TiN/o-Hf0.5Zr0.5O2/TiN stack in short circuit ((001)-oriented Pca2_1 film, N-terminated (111) electrodes), 8 cation planes thick, ordered alloy, rock-salt TiN strained to fit the film, abrupt single-domain model, polarization counted from cubic fluorite, with 1/2 O added for each outermost cation at its top interface, polarized toward the top interface, planes counted from the interface that the polarization points away from by r²SCAN+rVV10 (remark: not checked against measurements; an electrode reconstructed) -> out-of-plane polar cation-anion offset in cation plane 2 0.30 Å, out-of-plane polar cation-anion offset in cation plane 3 0.31 Å, out-of-plane polar cation-anion offset in cation plane 4 0.31 Å, out-of-plane polar cation-anion offset in cation plane 5 0.31 Å, out-of-plane polar cation-anion offset in cation plane 6 0.31 Å, out-of-plane polar cation-anion offset in cation plane 7 0.33 Å
a shorted capacitor of polar (Pca21) Hf0.5Zr0.5O2 (001) between Mo(110) electrodes, 8 cation planes thick, ordered alloy, bcc Mo strained to fit the film, abrupt single-domain model, polarization counted from cubic fluorite, polarized from bottom to top, with one added O atom between cation planes 2 and 3 from the bottom, one per 79 Å², neutral cell, planes counted from the interface that the polarization points away from by r²SCAN+rVV10 (remark: not checked against measurements) -> out-of-plane polar cation-anion offset in cation plane 2 0.27 Å, out-of-plane polar cation-anion offset in cation plane 3 0.27 Å, out-of-plane polar cation-anion offset in cation plane 4 0.29 Å, out-of-plane polar cation-anion offset in cation plane 5 0.29 Å, out-of-plane polar cation-anion offset in cation plane 6 0.29 Å, out-of-plane polar cation-anion offset in cation plane 7 0.29 Å
Rh/o-HfO2/Rh stack in short circuit ((001)-oriented Pca2_1 film, (110)-oriented metal), 8 cation planes thick, fcc Rh strained to fit the film, abrupt single-domain model, polarization counted from cubic fluorite, polarized from bottom to top, with one O moved from the film's outermost layer into the electrode at the bottom interface, one per 79 Å², neutral cell, planes counted from the interface that the polarization points away from by r²SCAN+rVV10 (remark: not checked against measurements) -> out-of-plane polar cation-anion offset in cation plane 2 0.30 Å, out-of-plane polar cation-anion offset in cation plane 3 0.31 Å, out-of-plane polar cation-anion offset in cation plane 4 0.31 Å, out-of-plane polar cation-anion offset in cation plane 5 0.32 Å, out-of-plane polar cation-anion offset in cation plane 6 0.32 Å, out-of-plane polar cation-anion offset in cation plane 7 0.34 Å
IrO2/o-Hf0.5Zr0.5O2/IrO2 stack in short circuit ((001)-oriented Pca2_1 film, O-terminated (100) electrodes), 6 cation planes thick, ordered alloy, rutile IrO2 strained to fit the film, abrupt single-domain model, polarization counted from cubic fluorite, polarity named as it started, planes counted from the interface that the polarization points away from by r²SCAN+rVV10 (remark: not checked against measurements; the film distorted out of its phase) -> out-of-plane polar cation-anion offset in cation plane 2 -0.02 Å, out-of-plane polar cation-anion offset in cation plane 3 0.11 Å, out-of-plane polar cation-anion offset in cation plane 4 0.04 Å, out-of-plane polar cation-anion offset in cation plane 5 0.11 Å
a shorted capacitor of polar (Pca21) Hf0.5Zr0.5O2 (001) between Ru(0001) electrodes, 8 cation planes thick, ordered alloy, hcp Ru strained to fit the film, abrupt single-domain model, polarization counted from cubic fluorite, polarized from bottom to top, with one O moved from the film's outermost layer into the electrode at the bottom interface, one per 79 Å², neutral cell, planes counted from the interface that the polarization points away from by r²SCAN+rVV10 (remark: not checked against measurements; the electrode is strained by up to 5.9%) -> out-of-plane polar cation-anion offset in cation plane 2 0.31 Å, out-of-plane polar cation-anion offset in cation plane 3 0.32 Å, out-of-plane polar cation-anion offset in cation plane 4 0.32 Å, out-of-plane polar cation-anion offset in cation plane 5 0.32 Å, out-of-plane polar cation-anion offset in cation plane 6 0.33 Å, out-of-plane polar cation-anion offset in cation plane 7 0.35 Å